Calculations on BaPbTi2O6 [Pmm2] with PBE (remark: without LO-TO splitting) yield a highest-frequency Γ mode without LO–TO splitting of 713 cm-1.
Calculations on Cd<sub>4</sub>Hg<sub>2</sub>STe<sub>5</sub> [P3m1] (under uniaxial strain of +2% in the [0001] direction) with Stillinger-Weber (force field) yield a volume per atom of 32.5 A^3/atom.
Calculations on BaPd<sub>2</sub>Sb<sub>2</sub> [P4/mmm] with PBEsol yield a mass per unit volume of 7.993 g/cc, an average nearest-neighbor distance ⟨d<sub>NN</sub>⟩ of 2.868 angstrom, a length of lattice vector a of 4.498 angstrom, a unit-cell parameter c of 6.097 angstrom and a Sb-site bond length averaged over the 6 nearest neighbours of 2.816 angstrom.
With optB88-vdW, we obtain for NbWSe<sub>4</sub> [P-6m2] a volume per atom of 22.2 A^3/atom.